Task: estimate the r²SCAN result for polar orthorhombic (Pca21) ZrO2 with Gd on 3.12% of the cation sites, Ga on 3.12% of the cation sites and compensating vacancies on 1.56% of the O sites (stress-free, one quasi-random Zr30GdGaO63 cell).
Answer: εr^S (static, mean) 27.3, κ along the long axis a (static, fixed strain) 22.0, b-axis static k value at fixed strain 28.2 and static dielectric constant parallel to the polarization axis c at constant strain 31.6